First-principles data

With r2SCAN, we obtain for the (001) surface of CaPdIn2 in Cmcm (3.9 Å film) a mean distance to the nearest neighbour of 2.819 Å, a distance between the film's outermost nuclei of 2.906 Å and a shortest distance between two atoms of 2.777 Å. With r2SCAN, we obtain for a neutral Pd vacancy in Mg4IrPdGe2 in P-6m2 (32-atom cell) a mean outward shift of the defect site's first shell of neighbours of -0.109 Å and a largest shift of a host atom of 0.109 Å. With SCAN, we obtain for PbPd₃ in R-3m a density of states within about 0.4 eV of the Fermi level of 0.443 states/eV per atom. With PET-OMat-S (machine-learned potential), we obtain for a (11-20) slab of AgNa₄I₅ in R-3m (film 6.7 angstroms in thickness) a surface energy of 0.17 J/m². With PBEsol, we obtain for Au₃O₄ in P2₁/c a volume of 13.8 Å³ per atom. With HSE12, we obtain for the (100) surface of Hf5N4 in I4/m (14.2 Å film) a work function of 2.72 eV. With PET-OMat-S (machine-learned potential), we obtain for a neutral Zr vacancy (5-fold site) in Zr2Sb in I4/mmm (30-atom cell, Zr-rich) a formation energy of 1.91 eV. Calculations on HfY₅P₆ in C2/m with PBEsol yield an elastic Debye temperature of 430.2 K. With r2SCAN, we obtain for a neutral missing O atom (v_O) (site 1 of 6) in SnHf₂GeO₈ in Pmmm (24-atom simulation cell) a mean outward shift of the defect site's first shell of neighbours of -0.141 Å and a largest shift of a host atom of 0.717 Å. With PBEsol, we obtain for Hg₂PoTe in P4/mmm a density of states within about 0.4 eV of the Fermi level of 0.540 states/eV per atom. Calculations on ReRbO₄ in I4₁/a with SevenNet-0 (machine-learned potential) yield a volume of 20.1 Å³ per atom. With r²SCAN+rVV10, we obtain for Si on a lattice site (Si_Fe) in alpha-Fe (1/32 substitution) a density of states within about 0.4 eV of the Fermi level of 0.699 states/eV per atom, a spin polarisation near the Fermi level of -50.55 %, a net spin moment of the cell of 79.77 μB and a largest spin moment on one atom of 2.780 μB. Calculations on a (110) slab of Co₂ZrY in P4/mmm (film 6.8 angstroms in thickness) with PBEsol (remark: doubtful) yield a largest spin moment on one atom of 0.000 μB. Calculations on a (11-20) slab of In₂Zn₂YLa in P-3m1 (film 7.0 angstroms in thickness) with PBEsol yield a calculated band gap of 0.00 eV. With HSE06, we obtain for neutral antisite Co on the Mn sublattice (Co_Mn) in Ni₆CoMn in C2/m (32-atom simulation cell) (remark: doubtful: the cells may be in different spin or electronic states, so their differences needn't come from the stated change) a net spin moment of the cell of 41.77 μB. With PBEsol, we obtain for a neutral missing Se atom (v_Se) (site 3 of 4) in a sheet of TaZr₃Se₈ (36-atom supercell, referenced to the pure elements) a formation energy of 2.60 eV. Calculations on a (100) slab of GaIn₂Mg₅ in I4/mmm (film 11.1 angstroms in thickness) with r2SCAN yield a mean distance to the nearest neighbour of 2.991 Å, a distance between the film's outermost nuclei of 9.374 Å and a shortest distance between two atoms of 2.793 Å. With r2SCAN, we obtain for Mn at the Ru position (Mn_Ru) in Ru₂SrO₆ in P-31m (1/6 substitution) (remark: doubtful: the moment doesn't fit the electron count, so bands are partly filled on this k-mesh) a net spin moment of the cell of 0.786 μB and a largest spin moment on one atom of 2.529 μB. Calculations on MnUBa₂S₄O₂ in I4/mmm with SOGGA yield a volume of 21.0 Å³ per atom. Calculations on a (010) slab of Sn₂CuPdLa in P2₁/m (film 13.4 angstroms in thickness) with HSE06 yield a density of states within about 0.2 eV of the Fermi level of 0.441 states/eV per atom. With HSE06, we obtain for TaTiO₄ in P2₁/c a density of states within about 0.4 eV of the Fermi level of 0.002 states/eV per atom and a largest spin moment on one atom of 0.743 μB. With TM, we obtain for a (001) slab of ZrTl₂Br₆ in C2/m (film 12.2 angstroms in thickness) an electron affinity of 3.91 eV. With r2SCAN, we obtain for a neutral Al-on-Sb antisite (site 7 of 8) in In3Ga4AlSb8 in Cm (48-atom cell) a mean outward shift of the defect site's first shell of neighbours of -0.127 Å and a largest shift of a host atom of 0.186 Å. With HSEsol, we obtain for Mg at the Si position (Mg_Si) (site 1 of 2) in Pt₂Si in P31m (1/9 substitution) a density of states within about 0.4 eV of the Fermi level of 0.218 states/eV per atom. Calculations on a (101) slab of tetragonal NbLaO₄ (film 4.9 angstroms in thickness) with r²SCAN+rVV10+SOC (remark: doubtful: it includes the strain energy of another functional's geometry) yield a surface energy of 1.12 J/m². Calculations on Ni at the Zn position (Ni_Zn) in chalcopyrite ZnSiAs₂ (1/8 substitution) with PBEsol yield a substitution energy of 0.92 eV. Calculations on neutral antisite Hf on the Te sublattice (Hf_Te) (site 5 of 5) in a sheet of HfTe₅ (30-atom simulation cell) with LDA (remark: doubtful: a label or description may not fit the structure that was computed) yield a calculated widest gap near the Fermi level of 0.622 eV and a calculated gap between filled and empty levels of 0.622 eV. With PBEsol+DMFT, we obtain for a (11-20) slab of Al₄AgNi₃ in R3m (film 4.1 angstroms in thickness) (remark: doubtful: the cells may differ in a second way, such as a distortion that only some of them made, so their differences needn't come from the stated change) a largest lasting moment of a d shell in the paramagnet of 0.680 μB and a mass enhancement of the quasiparticles of 2.852. With r2SCAN, we obtain for a (11-20) slab of AcCsSSe in R3m (film 8.9 angstroms in thickness) a surface energy of 0.55 J/m². Calculations on PdPt₂Ni₂Ru in I-4m2 with PET-OMat-S (machine-learned potential) yield a bulk modulus of 216 GPa. With SCAN+rVV10, we obtain for Ta at the Al position (Ta_Al) (13-fold site) in Al₂Fe₃Si₃ in P-1 (1/8 substitution) (remark: doubtful: it includes the strain energy of another functional's geometry) a substitution energy of 1.43 eV. Calculations on Ga at the In position (Ga_In) (6-fold site) in In₃S₄ in I4₁/amd (1/12 substitution) with PBEsol+D3(BJ) (remark: doubtful: it includes the strain energy of another functional's geometry) yield a substitution energy of -0.04 eV.